Computed values

WHfCN [P31m] | PET-OMAD-S (machine-learned potential) | formation energy: -0.73 eV/atom
ordered PbS0.6Te0.4 [R-3m] | DFT-PBE (remark: doubtful: it includes the strain energy of another functional's geometry) | formation energy: -0.47 eV/atom
CrB-type BaPb [Cmcm] | AM05 | formation energy: -0.67 eV/atom; vs lab value: formation enthalpy = -150 kJ/mol
TiPdSi2 [P21/m] | AM05 (remark: doubtful: it includes the strain energy of another functional's geometry) | formation energy: -0.58 eV/atom
In2NP [P3m1] | DFT-PBEsol | formation energy: 0.06 eV/atom
NiLaBN [P4/nmm] | DFT-PBE | formation energy: -0.96 eV/atom
Sn2TiS6 [C2/m], two-dimensional structure, 1 monolayer | DFT (LDA) (remark: doubtful: it includes the strain energy of another functional's geometry) | formation energy: -0.71 eV/atom
PtPdSiGe [Pmc2_1] | MACE-MPA-0 (machine-learned potential) | formation energy: -0.54 eV/atom
dipotassium triselenide [Cmc2_1] | DFT (LDA) | formation energy: -0.83 eV/atom
ordered In0.25Al0.75As0.25Sb0.75 [R3m] | DFT-PBEsol | formation energy: -0.13 eV/atom
Li4SrCTe [R3m] | PET-OMAD-S (machine-learned potential) | formation energy: -0.22 eV/atom
Sn6CuAu5 [P-3m1] | optB88-vdW (remark: doubtful: it includes the strain energy of another functional's geometry) | formation energy: -0.07 eV/atom
ordered PtGe0.5Si0.5 [P2_1/m] | DFT-PBEsol | formation energy: -0.62 eV/atom
Hf3SiO8 [Immm] | rev-vdW-DF2 (remark: doubtful: it includes the strain energy of another functional's geometry) | formation energy: -3.42 eV/atom
Zr2PbSi [Pmn21] | DFT-PBE | formation energy: -0.39 eV/atom
Ti2Ba2S5O [I4/mmm] | DFT-PBEsol | formation energy: -1.94 eV/atom
InCuGe2O6 [R3] | DFT-PBE | formation energy: -1.37 eV/atom
MnNaP [P4/nmm] | PET-OMat-S (machine-learned potential) | formation energy: -0.48 eV/atom
rock-salt barium monoselenide | PBE+D4 (remark: doubtful: it includes the strain energy of another functional's geometry) | formation energy: -2.08 eV/atom; vs lab value: formation enthalpy = -89 kcal/mol (298.15 K)
TaV5N6 [P-62m] | DFT-PBE (remark: doubtful: it includes the strain energy of another functional's geometry) | formation energy: -1.01 eV/atom
Al12Nb [Im-3] | PET-OMAD-S (machine-learned potential) | formation energy: -0.09 eV/atom
InCo2HfSc [Cmmm] | MACE-MPA-0 (machine-learned potential) | formation energy: -0.34 eV/atom
Mg2Cd4SSe5 [P3m1] | DFT-PBE | formation energy: -0.84 eV/atom
SnCuS2 [P4mm], sheet, 1 layer | rev-vdW-DF2 | formation energy: -0.13 eV/atom